hcp Ru (11-23)[1-100] symmetrical tilt grain boundary containing O, with 1.21 solute atoms per square nanometre by r2SCAN (remark: this method missed its lab check) => segregation energy at the most stable site, relative to the most stable site in bulk Ru (negative = bound) -1.72 eV